Simulation summary

Ge2V2O5 in P-3m1, trigonal | LDA (VWN) | DOS within ~0.2 eV of E_F 0.441 states/eV per atom | electron spin polarization in an energy window around E_F 58.22 % | highest spin moment of any atom 0.966 μ_B
Pb5C3Ge2 in R3m, rhombohedral | r²SCAN | DOS within ~0.2 eV of E_F 0.230 states/eV per atom
PtGe2 in I4/mmm, tetragonal | vdW-DF-cx | DOS within ~0.2 eV of E_F 0.562 states/eV per atom | mean magnitude of the group velocity on the Fermi surface 6.118 10⁵ m/s
Se in C2/m | optB86b-vdW (remark: doubtful) | DOS within ~0.2 eV of E_F 0.176 states/eV per atom
La3Si2 in P4/mbm, tetragonal, (001) biaxial strain, ε = -2.4% | SCAN | DOS within ~0.2 eV of E_F 0.970 states/eV per atom
Fe2AsBr in R-3m, rhombohedral, lattice fixed to that of Fe2PBr | AM05 (remark: doubtful) | DOS within ~0.2 eV of E_F 0.857 states/eV per atom | electron spin polarization in an energy window around E_F -56.31 %
Zr4CN3 in Cmmm, orthorhombic, (001) biaxial strain, ε = -0.75% | RPBE | DOS within ~0.2 eV of E_F 0.288 states/eV per atom
ScTaNb2Mn2 in Imm2, orthorhombic | GGA-PBE | DOS within ~0.2 eV of E_F 0.728 states/eV per atom